Simulation summary

[scalar-relativistic PBE0] neutral Ar atom interacting with a neutral Pb atom in vacuum, lowest state found, referenced to the free atoms (remark: not checked against measurements; lacks spin-orbit coupling, which matters here): E_int at R = 1 Å = 182.0 eV, E_int at R = 1.1 Å = 123.1 eV, E_int at R = 1.2 Å = 84.54 eV, E_int at R = 1.3 Å = 58.46 eV, E_int at R = 1.4 Å = 40.55 eV, E_int at R = 1.5 Å = 28.16 eV
[scalar-relativistic LDA] an isolated pair of neutral Br and In atoms, lowest electronic state found, relative to the separate atoms (remark: not checked against measurements): E_int at R = 0.3 Å = 10239.7 eV, E_int at R = 0.35 Å = 6935.4 eV, E_int at R = 0.4 Å = 4911.6 eV, E_int at R = 0.45 Å = 3457.2 eV, E_int at R = 0.5 Å = 2488.7 eV, E_int at R = 0.6 Å = 1400.5 eV
[scalar-relativistic PBE0] an isolated pair of neutral P and Xe atoms, lowest electronic state found, relative to the separate atoms (remark: not checked against measurements): E_int at R = 1.2 Å = 76.81 eV, E_int at R = 1.3 Å = 53.34 eV, E_int at R = 1.4 Å = 36.66 eV, E_int at R = 1.5 Å = 25.02 eV, E_int at R = 1.6 Å = 17.00 eV, E_int at R = 1.8 Å = 7.883 eV
[scalar-relativistic PBE0] neutral Li atom interacting with a neutral K atom in vacuum, lowest state found, referenced to the free atoms (remark: not checked against measurements): E_int at R = 0.6 Å = 117.2 eV, E_int at R = 0.7 Å = 79.00 eV, E_int at R = 0.8 Å = 54.94 eV, E_int at R = 0.9 Å = 38.23 eV, E_int at R = 1 Å = 26.35 eV, E_int at R = 1.1 Å = 18.09 eV
[scalar-relativistic ωB97M-V] an isolated pair of neutral Kr atoms, lowest electronic state found, relative to the separate atoms (remark: the same calculation in r2SCAN missed its lab check on noble gases' repulsion below 80 eV): E_int at R = 1.3 Å = 64.94 eV, E_int at R = 1.4 Å = 47.80 eV, E_int at R = 1.5 Å = 36.34 eV, E_int at R = 1.6 Å = 27.65 eV, E_int at R = 1.8 Å = 15.52 eV, E_int at R = 2 Å = 8.606 eV
[scalar-relativistic Hartree-Fock] neutral H atom interacting with a neutral Cr atom in vacuum, lowest state found, referenced to the free atoms (remark: not checked against measurements): E_int at R = 0.6 Å = 38.44 eV, E_int at R = 0.7 Å = 23.50 eV, E_int at R = 0.8 Å = 14.93 eV, E_int at R = 0.9 Å = 9.292 eV, E_int at R = 1 Å = 5.534 eV, E_int at R = 1.1 Å = 3.004 eV
[scalar-relativistic MP2] neutral Kr atom interacting with a neutral Rb atom in vacuum, lowest state found, referenced to the free atoms (remark: not checked against measurements): E_int at R = 3.5 Å = 0.081 eV, E_int at R = 3.75 Å = 0.047 eV
[scalar-relativistic LDA] neutral P atom interacting with a neutral Te atom in vacuum, lowest state found, referenced to the free atoms (remark: not checked against measurements): E_int at R = 0.25 Å = 8226.8 eV, E_int at R = 0.3 Å = 5488.9 eV, E_int at R = 0.35 Å = 3775.4 eV, E_int at R = 0.4 Å = 2652.8 eV, E_int at R = 0.45 Å = 1919.0 eV, E_int at R = 0.5 Å = 1429.6 eV
[scalar-relativistic ωB97M-V] an isolated pair of neutral He and Pd atoms, lowest electronic state found, relative to the separate atoms (remark: not checked against measurements): E_int at R = 1.3 Å = 3.090 eV, E_int at R = 1.4 Å = 1.796 eV, E_int at R = 1.5 Å = 1.033 eV, E_int at R = 1.6 Å = 0.591 eV, E_int at R = 1.8 Å = 0.194 eV, E_int at R = 2 Å = 0.067 eV
[scalar-relativistic CCSD(T)] neutral Be atom interacting with a neutral La atom in vacuum, lowest state found, referenced to the free atoms (remark: not checked against measurements): E_int at R = 0.125 Å = 10284.5 eV, E_int at R = 0.15 Å = 7502.5 eV, E_int at R = 0.2 Å = 4369.1 eV, E_int at R = 0.25 Å = 2719.1 eV, E_int at R = 0.3 Å = 1793.0 eV, E_int at R = 0.35 Å = 1247.8 eV
[scalar-relativistic r2SCAN] an isolated pair of neutral N and Au atoms, lowest electronic state found, relative to the separate atoms (remark: not checked against measurements): E_int at R = 0.5 Å = 856.9 eV, E_int at R = 0.6 Å = 471.6 eV, E_int at R = 0.7 Å = 264.4 eV, E_int at R = 0.8 Å = 151.9 eV, E_int at R = 0.9 Å = 89.06 eV, E_int at R = 1 Å = 52.44 eV
[scalar-relativistic Hartree-Fock] an isolated pair of neutral Ar and Lu atoms, lowest electronic state found, relative to the separate atoms (remark: not checked against measurements): E_int at R = 3.5 Å = 0.148 eV